First-principles data

Zn2TiO4 [P4322], -0.75% biaxial strain in the (001) plane / rigid-ion Morse (force field) / energy relative to the unstrained cell: 0.853 meV/atom / mean in-plane stress, positive in tension: -1.696 GPa